Calculated properties

r²SCAN+rVV10 predicts that Ca2(CN2)F2 (P-3m1) has a net magnetic moment of 0.00 μB per atom.

r²SCAN predicts that Al₂OsFeTa₂ (Cmcm) has a net magnetic moment of 0.00 μB per atom.

r²SCAN gives Ir₂CaSi₂ (Pnma) a net magnetic moment of 0.00 μB per atom.

r²SCAN+rVV10 gives TaSe2 (Ama2) a net magnetic moment of 0.00 μB per atom.

r²SCAN+rVV10 predicts that ScBiPbO₆ (P4₂nm) has a net magnetic moment of 0.00 μB per atom.

r²SCAN+rVV10 gives Ca₈(OH)₁₄Te·H₂O (Cm) a net magnetic moment of 0.00 μB per atom.

r²SCAN gives Cr3Pt2N2 (P-3m1) a net magnetic moment of 0.00 μB per atom.

r²SCAN gives Pt₆LaSrP₂ (P4/nmm) a net magnetic moment of 0.00 μB per atom.

r²SCAN predicts that GdCaO₂ (R3̄m) has a net magnetic moment of 0.00 μB per atom.

r²SCAN gives Cu₂TiP₂ (P3̄m1) a net magnetic moment of 0.00 μB per atom.

r²SCAN gives Pt₂Ti₁₀ScB₁₈ (Cmmm) a net magnetic moment of 0.00 μB per atom.

r²SCAN+rVV10 gives tetragonal strontium tungstate a net magnetic moment of 0.00 μB per atom.